| Compound | Symmetry | Case | experiment | Theory | Magnetization M [μ_B/atom] |
|---|---|---|---|---|---|
| Fe3Co | Immm | +4.5% biaxial strain in the (010) plane, other dimensions held | unstrained Fe3Co (phase not stated): saturation moment per atom = 2.5 μB (approximate peak value of Fe-Co alloys near this composition) | DFT (PBEsol) | 2.41 |
| Co | Fm-3m | - | saturation moment per atom = 1.75 μB (fcc) | HSE06 hybrid DFT | 1.80 |